Calculated properties

Q: What does PBE0-D3(BJ)//ωB97X-D3(BJ) give for the gas-phase dissociative electron attachment e⁻ + Zr(NMe2)3(SMe) → Zr(NMe2)3 + SMe⁻ (remark: not checked against measurements)?
A: The thermodynamic threshold energy at 0 K is 2.08 eV.

Q: What does PBE0-D3(BJ)//ωB97X-D3(BJ) give for the gas-phase dissociative ionization e⁻ + PdF(hfac) → PdF + hfac⁺ (rearranged) + 2 e⁻ (hfac: hexafluoroacetylacetonato) (remark: not checked against measurements)?
A: The thermodynamic threshold energy at 0 K is 12.90 eV.

Q: What does r²SCAN-D4//ωB97X-D3(BJ) give for the gas-phase dissociative ionization e⁻ + In(NH2)(NHtBu)2 → In(NHtBu)2 + NH2⁺ + 2 e⁻ (remark: not checked against measurements)?
A: The thermodynamic threshold energy at 0 K is 13.79 eV.

Task: estimate the PBE0-D3(BJ)//ωB97X-D3(BJ) result for the gas-phase ion-pair formation e⁻ + HfCl(NMe2) → HfCl⁻ + NMe2⁺ (rearranged) + e⁻ (remark: not checked against measurements; the spin-orbit correction may lower a closed shell slightly too much).
Answer: thermodynamic threshold energy at 0 K 9.38 eV

Task: estimate the B2GP-PLYP-D3(BJ)//ωB97X-D3(BJ) result for the gas-phase dissociative ionization e⁻ + Fe(CO)3(py) → Fe(CO)2(py)⁺ + CO + 2 e⁻ (py: pyridine) (remark: not checked against measurements; spin-contaminated).
Answer: thermodynamic threshold energy at 0 K 7.17 eV

Q: What does ωB97M-V//ωB97X-D3(BJ) give for the gas-phase dissociative ionization e⁻ + MnCp(CO)(SMe2) → Mn(CO)(SMe2)⁺ + Cp + 2 e⁻ (remark: not checked against measurements)?
A: The thermodynamic threshold energy at 0 K is 8.83 eV.

Q: What does B2GP-PLYP-D3(BJ)//ωB97X-D3(BJ) give for the gas-phase ion-pair formation e⁻ + MnCp(CO)2(PF3) → MnCp(CO)2⁺ + PF3⁻ + e⁻ (remark: not checked against measurements; the double hybrid and the other functionals disagree; a ground state's spin is unsure)?
A: The thermodynamic threshold energy at 0 K is 10.66 eV.

Q: What does ωB97M-V//ωB97X-D3(BJ) give for the gas-phase ion-pair formation e⁻ + Sb(NEtMe)2(OH) → Sb(NEtMe)2⁺ + OH⁻ + e⁻ (remark: not checked against measurements)?
A: The thermodynamic threshold energy at 0 K is 7.91 eV.

Q: What does CCSD(T)//ωB97X-D3(BJ) give for the gas-phase dissociative electron attachment e⁻ + SbCl3(SMe2) → SbCl2(SMe2) + Cl⁻ (remark: not checked against measurements)?
A: The thermodynamic threshold energy at 0 K is -0.11 eV.

Task: estimate the B2GP-PLYP-D3(BJ)//ωB97X-D3(BJ) result for the gas-phase dissociative electron attachment e⁻ + MgCp(SiH3) → Mg(SiH3)⁻ + Cp (remark: not checked against measurements).
Answer: thermodynamic threshold energy at 0 K 2.51 eV

Q: What does r²SCAN-D4//ωB97X-D3(BJ) give for the gas-phase dissociative electron attachment e⁻ + MnCp(CO)(PF3) → MnCp(CO)⁻ + PF3 (remark: not checked against measurements; a ground state's spin is unsure)?
A: The thermodynamic threshold energy at 0 K is 0.53 eV.

Task: estimate the B2GP-PLYP-D3(BJ)//ωB97X-D3(BJ) result for the gas-phase dissociative ionization e⁻ + Nb(tBu)Cl4 → Nb(tBu)Cl3 + Cl⁺ + 2 e⁻ (remark: not checked against measurements).
Answer: thermodynamic threshold energy at 0 K 15.92 eV